Within DFT (r2SCAN), Ru in place of Si at the (101) twin boundary in C54-phase TiSi2 (solute loading 2.49 atoms nm⁻², a the shortest axis, c the longest) is found to have a shortest Ru-Si distance of 2.39 Å, a shortest Ru-Ti distance of 2.60 Å, a Bader charge of the Ru solute of -1.14 e and an expansion normal to the boundary, relative to the clean one of 0.08 Å.